Benchmark for antifluorite Mg2C

Density: calculated: DFT-HSE06 2.54 g/cm³; r2SCAN+rVV10 2.54 g/cm³; DFT-r2SCAN 2.53 g/cm³; r2SCANh 2.54 g/cm³; DFT-PBEsol 2.526 g/cm³ | measured: 2.503 g/cm³ (cubic)
Bulk modulus: calculated: SevenNet-l3i5 (machine-learned potential) 105.2 GPa; SG4 96.25 GPa; optB86b-vdW 94.8 GPa; PBEsol+D3 100.3 GPa; vdW-DF-cx 87.81 GPa; r2SCAN+rVV10 100 GPa; DFT-PBEsol 95 GPa; DFT-r2SCAN 98 GPa; DFT-HSE06 99.89 GPa; WC 94.56 GPa; PET-MAD-S 1.6 (machine-learned potential) 91.17 GPa; AFQMC 94.95 GPa; PET-OMAD-S (machine-learned potential) 95.85 GPa; DFT (LDA) 102.7 GPa | measured: 87 GPa (cubic)